{"compound": "La8Rh5Cu", "space_group": "I-4", "method": "r2SCAN meta-GGA", "number of electrons in occupied 3d states per Cu atom": 9.7, "DOS-weighted average of E − EF over occupied Cu 3d states [eV]": -3.41}